[r2SCAN with HSE06's shift] amorphous Ge–Se–S (50 at.% Ge, 16 at.% Se and 34 at.% S) (remark: a learned potential made the glass): real part of the refractive index at 1550 nm = 3.312
[r2SCAN+rVV10] amorphous silicon boron oxide (B/(Si+B) = 0.44) (remark: a learned potential made the glass): density (d) = 2.056 g/cm3, E = 41.9 GPa, mean coordination of the cations = 3.56, average distance between bonded atoms = 1.524 Å, per-atom formation energy = -2.79 eV atom⁻¹
[r2SCAN] amorphous SiBON (36.5 at.% Si, 2.7 at.% B, 27.9 at.% O and 32.8 at.% N) (remark: a learned potential made the glass): DC dielectric constant = 6.05
[r2SCAN with HSE06's shift] amorphous silicon lanthanum aluminum oxide (La/(Si+La+Al) = 0.19, Al/(Si+La+Al) = 0.14) (remark: a learned potential made the glass): real part of the refractive index at 633 nm = 1.603
[r2SCAN] amorphous silicon magnesium oxide (Mg/(Si+Mg) = 0.41) (remark: a learned potential made the glass): DC dielectric constant = 6.33
[r2SCAN] amorphous Ge36Se35Te29 (remark: a learned potential made the glass): DC dielectric constant = 16.5
[r2SCAN with HSE06's shift] amorphous Si–Sb–Te–Se (24 at.% Si, 45 at.% Sb, 26 at.% Te and 5 at.% Se) (remark: a learned potential made the glass; this method failed a lab check: Tauc gap, between like materials): calculated Eg (Tauc) = 0.505 eV
[r2SCAN+rVV10] amorphous Si0.4C0.3N0.3:H (50 at.% H, ρ = 2.166 g/cm³) (remark: a learned potential made the glass): E = 108 GPa, average distance between bonded atoms = 1.781 Å, per-atom formation energy = -0.311 eV atom⁻¹, hydrostatic pressure P = 9.0 GPa
[a learned potential] amorphous Ge–Te (16 at.% Ge and 84 at.% Te): mass per unit volume = 5.464 g/cm3, atomic number density = 27.70 atoms/nm³, average coordination = 2.568
[r2SCAN+rVV10] amorphous gallium silicon germanium oxide (Si/(Ga+Si+Ge) = 0.28, Ge/(Ga+Si+Ge) = 0.2) (remark: a learned potential made the glass): density (d) = 4.024 g/cm3, E = 80.1 GPa, mean coordination of the cations = 4.35, average distance between bonded atoms = 1.802 Å, per-atom formation energy = -2.19 eV atom⁻¹
[r2SCAN] amorphous LaHfON (34.6 at.% La, 8.7 at.% Hf, 31.8 at.% O and 25 at.% N) (remark: a learned potential made the glass): DC dielectric constant = 27.6
[r2SCAN with HSE06's shift] amorphous Ge–Te–Se (35 at.% Ge, 39 at.% Te and 26 at.% Se) (remark: a learned potential made the glass): real part of the refractive index at 1550 nm = 3.601
[r2SCAN] amorphous Co–Fe–Zr–B (70 at.% Co, 10 at.% Fe, 5 at.% Zr and 15 at.% B) (remark: a learned potential made the glass): density (d) = 8.209 g/cm3, mean coordination number ⟨r⟩ = 12.3, average distance between bonded atoms = 2.479 Å, per-atom formation energy = 0.000450 eV atom⁻¹
[r2SCAN+rVV10] amorphous SbS (atomic ratio Sb:S = 60:40) (remark: a learned potential made the glass): density (d) = 4.916 g/cm3, E = 25.1 GPa, mean coordination number ⟨r⟩ = 2.71, average distance between bonded atoms = 2.661 Å, per-atom formation energy = -0.0704 eV atom⁻¹
[r2SCAN with HSE06's shift] amorphous SiAlYON (25 at.% Si, 12.1 at.% Al, 3.2 at.% Y, 32.8 at.% O and 26.8 at.% N) (remark: a learned potential made the glass): calculated Eg (Tauc) = 4.77 eV, real part of the refractive index at 633 nm = 1.835
[r2SCAN with HSE06's shift] amorphous IZO (Zn:In = 52:48) (remark: a learned potential made the glass): real part of the refractive index at 633 nm = 2.188